First-principles data

crystal & symmetry & case & functional & calculated band gap [eV] \\
\hline
AlZnScO$_{4}$ & R3m, No. 160 & - & HSE & 4.24 \\
GeSi5 & Imm2 & at 6 GPa & HSE06@PBE & 1.01 \\